Computed values

1. acid dissociation [NbO(C2H4NO2)(OH)2(H2O)] ⇌ [NbO(C2H4NO2)(OH)3]⁻ + H⁺ in water, ligand, in any protonation state: glycinate: DLPNO-CCSD(T)/CBS//B3LYP-D4 plus ωB97M-V/SMD solvation with no outer waters and a literature proton hydration energy (remark: the same calculation in ωB97M-V/SMD missed its lab check; the method's mean absolute error on like measurements is 4.4 log units) pK_a at 25 °C 9.8
2. molybdenum in No. 229, shear plane (110), shear direction [001], remaining stresses zero: r2SCAN linear-elastic shear modulus 100 GPa